First-principles data

[r2SCAN] PdAgSn2 (space group P-3m1): optical dielectric constant (real part, 633 nm) = -19, ε2 at 633 nm = 14
[r2SCAN] Zn2Pt3Hf3 (space group P6_3/mcm, hexagonal): ωp = 3.49 eV, rms band velocity at the Fermi level = 3.76 ×10⁵ m/s, product of electrical resistivity ρ and carrier mean free path λ = 16.3 ×10⁻¹⁶ Ω m², smallest principal plasma frequency = 3.38 eV, Drude plasma energy (maximum over directions) = 3.71 eV, electrical resistivity times electron mean free path (ρ·λ) for transport along the best axis = 14.1 ×10⁻¹⁶ Ω m²
[r2SCAN] Ir5HfSc4 (space group P4/mmm, tetragonal): optical dielectric constant (real part, 633 nm) = -5.6, ε2 at 633 nm = 14
[r2SCAN] AlZr3C (space group Cmcm, orthorhombic): shear modulus G = 93.5 GPa, E-modulus = 228 GPa, negative ratio of transverse to axial strain = 0.22, density = 5.70 g/cm³, B = 133 GPa, universal elastic anisotropy index = 0.14